How well do first-principles methods describe Cu2SiSe3 (Cc)?

Density: calculated: r2SCAN+rVV10 5.32 g/cm³; r2SCAN+D3 5.35 g/cm³; r2SCANh 5.25 g/cm³; r²SCAN 5.25 g/cm³; optB88-vdW 5.07 g/cm³; r2SCAN+D4 5.32 g/cm³; B3LYP 4.88 g/cm³; HSE06 5.16 g/cm³; PBE 5.09 g/cm³; HSEsol 5.35 g/cm³; PBEsol 5.336 g/cm³ | expt.: 5.15 g/cm³ (β, monoclinic); 5.237 g/cm³ (β, monoclinic, X-ray density)